Simulation summary

bixbyite In2O3 (Ia-3), Se on O's site, charge 0 by r2SCAN => QTAIM charge of a single In atom 2.4 Å away from the defect centre 1.79 e, mean Bader charge on 2 In atoms at 2.5 Å from the defect centre 1.82 e, QTAIM charge of a single In atom 2.6 Å away from the defect centre 1.81 e, QTAIM charge of a single O atom 2.8 Å away from the defect centre -1.28 e, QTAIM charge of a single O atom 2.9 Å away from the defect centre -1.29 e, mean Bader charge on 3 O atoms at 3.1 Å from the defect centre -1.29 e